DFT results

[HSE06-D3//r²SCAN+rVV10] AlMeCl2 adsorbed on α-cristobalite SiO2(101) with 4.9 single silanols per nm², molecularly adsorbed at 0.61 per nm² (remark: the same calculation in r2SCAN+rVV10 missed its lab check; counts from the monomer, though the vapour can be largely dimers): adsorbate binding energy Eb (more negative = stronger binding) = -1.66 eV
[rev-vdW-DF2] surface-bound Al(CH₃CH(CH₂)CH₃)2Br on Al₃Ta(110) with aluminum termination (remark: this method missed its lab check; some starts fell apart, so it may be short-lived): adsorption energy ΔE_ads (exothermic negative) = -1.74 eV, formation energy ΔEf with respect to solid aluminum and gaseous HBr, CH₄ and H₂ = 2.26 eV
[optB88-vdW//rev-vdW-DF2] SiH₃N(CH₃)₂ adsorbed on the N(CH₃)₂-precovered Si-terminated CoSi₂(111) surface (3.6 N(CH₃)₂/nm²), surface cell area 1.12 nm² (remark: the same calculation in rev-vdW-DF2 missed its lab check on clean surfaces): adsorption energy ΔE_ads (exothermic negative) = -0.59 eV
[r²SCAN+rVV10 in VASP] NH adsorbed on Ru(0001)-(2×2)-O with 0.25 ML O in hcp hollows, molecularly adsorbed at 0.99 per nm² (remark: not checked against measurements): adsorbate binding energy Eb (more negative = stronger binding) = -4.72 eV
[r²SCAN+rVV10//rev-vdW-DF2] SiCl₂I₂ adspecies on the Si termination of NbSi₂(101̄2) (remark: the same calculation in rev-vdW-DF2 missed its lab check): adsorption energy ΔE_ads (exothermic negative) = -0.69 eV, formation energy with HCl(g), SiH₄(g), HI(g) and H₂(g) as reference species = -3.67 eV
[RPA+rSE@PBEsol//r²SCAN+rVV10] HBr adsorbed on the hydroxylated α-Al₂O₃ (0001) surface (15.3 bridging OH nm⁻²), molecularly adsorbed at 0.73 per nm² (remark: not checked against measurements; at best metastable, as a reacted form is lower in r2SCAN+rVV10): adsorbate binding energy Eb (more negative = stronger binding) = -0.28 eV
[rev-vdW-DF2] ZnEt2 adsorbed on bare C54-TiSi2(001), molecularly adsorbed at 0.64 per nm² (remark: not checked against measurements; the thin slab distorts; the surface is metastable, as it has a lower form): adsorbate binding energy Eb (more negative = stronger binding) = -1.99 eV
[r²SCAN+rVV10//rev-vdW-DF2] W(C₆H₆)₂/t-WSi₂(112) (Si-terminated) (remark: the same calculation in rev-vdW-DF2 missed its lab check): adsorption energy ΔE_ads (exothermic negative) = -1.42 eV, formation energy, ΔE_form, using solid W, CH₄ gas and H₂ gas as references = 15.73 eV